[r2SCAN] LiNa7O4 (Pm): formation energy = -1.4 eV per atom
[r²SCAN+U] VO2 (P63/m): formation energy = -2.4 eV per atom [experimental value: VO2 (alpha, P21/c): formation enthalpy -2.4653 eV/atom (298 K)]
[r2SCAN] Zr3Ni4Sb4 (P-43m): formation energy = -0.7 eV per atom
[r²SCAN+rVV10] Cr2ZnO2Cl4 (Cm): formation energy = -1.8 eV per atom